Calculations on an O atom (neighbours Ga at 1.87 Å (which has 4 O), Zn at 1.95 Å (5 O), Zn at 2.12 Å (4 O), Zn at 2.15 Å (4 O)) in non-crystalline In–Ga–Zn oxide with [In]:[Ga]:[Zn] = 1:3:2 (melt-quench model no. 6, without defects, 1 eV smearing, energy calibration from the experimental ZnO peak position) with LAK with a full core hole on r2SCAN geometries (remark: not checked against measurements; a learned potential made the glass) yield an O K-edge XANES peak height (absolute cross section, peak 1 of 2) of 1.45 Mb and a σ<sub>peak</sub> (O K-edge, 2nd of 2 peaks) of 0.49 Mb. Calculations on the reaction Ga(C2H5)3(g) → Ga(C2H5)2* + C2H5* (dissociative adsorption; Ga(C2H5)2 goes to the N atom and C2H5 to the In atom) at two bonded surface atoms (bare In and bare N) on clean InN (11-20) facet (in-plane supercell area 1.40 nm²) with r2SCAN+rVV10 (remark: not checked against measurements) yield an energy of adsorption before reaction, with negative values for bound states of -2.41 eV and a reaction energy relative to the separated reactants of -2.50 eV.